{"formula": "HfO₂(001) (monoclinic, hydroxylated, bridging OH at 7.6 nm⁻²)", "case": "F atom (bonded to C; F-C 1.32 Å; one of 2 alike) of intact adsorbed hexafluoroacetylacetone (enol), surface coverage 0.95 nm⁻²", "xc": "r²SCAN on r²SCAN+rVV10 geometries", "remark": "at best metastable, as a reacted form is lower", "Bader charge of F (ground state) [e]": -0.65, "Bader charge of F (with the core hole, counting its charge) [e]": 0.07, "adsorbate's gain of Bader electrons with the core hole (which overstates the charge transfer)": 0.13}
{"formula": "hexagonal La₂O₃(0001) hydroxylated to 10.0 OH groups/nm²", "case": "F atom (bonded to Mo, and to 2 La of the surface) of intact adsorbed MoF6, surface coverage 0.83 nm⁻²", "xc": "r²SCAN on r²SCAN+rVV10 geometries", "remark": "one of several forms of this termination; the surface is metastable, as it has a lower form; a bond of the surface opens; a little less sure, as it converged slowly", "Bader charge of F (with the core hole, counting its charge) [e]": -0.02, "adsorbate's gain of Bader electrons with the core hole (which overstates the charge transfer)": 0.18}
{"formula": "AlN(0001), with three F for every four top Al atoms", "case": "surface F atom (bonded to Al; 0.1 Å below the adsorbate-free surface's top heavy atom; F-Al 1.67 Å; one of 2 alike) beside intact adsorbed aniline, coverage 1.00 per nm²", "xc": "r²SCAN on r²SCAN+rVV10 geometries", "remark": "the slab has an unscreened polarization field; a bond of the surface opens", "Bader charge of F (ground state) [e]": -0.85, "Bader charge of F (with the core hole, counting its charge) [e]": -0.02}